Simulation summary

HSE06 gives Cu₂MnHfS₄ (I4̄2m, No. 121) (+2% biaxial strain parallel to (010), zero out-of-plane strain) a mean electron effective mass of 0.61 m_e.
LDA predicts that ScGaAlN3 (P3m1) has a mean electron effective mass of 0.45 m_e.
SCAN gives InGaAl₃P₅ (R3m, No. 160) ((0001) biaxial strain, ε = +2.4%) a mean electron effective mass of 0.17 m_e.
r²SCAN+D3(BJ) gives C6H11NO2 (Pna21) a mean electron effective mass of 1.84 m_e.
r2SCAN gives Pb₂Cd₃S₄Se (R3m, No. 160) a mean electron effective mass of 0.70 m_e.
rev-vdW-DF2 predicts that β-oxygen (O) has a mean electron effective mass of 3.05 m_e.
r2SCAN predicts that Pb₃SnMgTe₅ (R3m, No. 160) has a mean electron effective mass of 0.15 m_e.
HLE17 predicts that CsRb3Pd2H8 (P-4) has a mean electron effective mass of 1.17 m_e.
LDA predicts that HfSiO4 (Cmmm) has a mean electron effective mass of 0.52 m_e.
HSE06 predicts that aluminum monoxide (Imm2, No. 44) (-3% biaxial strain parallel to (010), zero out-of-plane strain) (remark: doubtful) has a mean electron effective mass of 0.62 m_e.
OFR2 predicts that ZnSnAsP (I2₁2₁2₁, No. 24) has a mean electron effective mass of 0.04 m_e.
PBEsol gives Ca2BiSbO6 (C2/m) a mean electron effective mass of 0.57 m_e.
BLYP gives rubidium hexachlorostannate (Fm3̄m, No. 225) (using the K₂SnCl₆ cell parameters) a mean electron effective mass of 0.56 m_e.
AM05 predicts that LaInS₂ (R3̄m, No. 166) (at 0.5 GPa) has a mean electron effective mass of 1.22 m_e.
rev-vdW-DF2 predicts that AuCl3 (P21/c) (+3% biaxial strain in the (001) plane) has a mean electron effective mass of 1.82 m_e.
r²SCAN-L predicts that CdMg₂S₂Se (R3m, No. 160) has a mean electron effective mass of 0.22 m_e.
mBJ predicts that Ga2SnSi3O11 (P1) has a mean electron effective mass of 0.87 m_e.
PBEsol+D3 gives BaGa₄O₇ (Pmn2₁, No. 31) a mean electron effective mass of 0.34 m_e.
PBEsol gives ScLaSe₃ (P2₁/m, No. 11) a mean electron effective mass of 0.80 m_e.
rVV10 gives Kr (Im-3m) a mean electron effective mass of 0.43 m_e. In the lab, Kr (solid, Fm-3m) shows an electron mass of 0.5 m_e (from Wannier series of methyl iodide impurity, impurity absorption spectra).
r2SCAN predicts that CdAl2Se4 (I-4) (on the lattice of CdAl2S4) has a mean electron effective mass of 0.26 m_e.
r²SCAN+rVV10 predicts that h-boron nitride (ε = -3.6% along [11̄00], all other strain components zero) has a mean electron effective mass of 0.55 m_e.
MVS gives Mg₂Hg₂SSe₃ (P3m1, No. 156) a mean electron effective mass of 0.17 m_e.
PBEsol predicts that Cd₆S₅Te (R3, No. 146) (ε = +1% along [11̄00], all other strain components zero) has a mean electron effective mass of 0.10 m_e.